Simulation summary

According to r2SCAN+rVV10, OSeZr [P2_13] has a crystallographic density D_x of 6.25 g/cm³, an energy above the lowest-energy combination of other phases of 15 meV per atom and an atomization energy per atom of 6.51 eV per atom.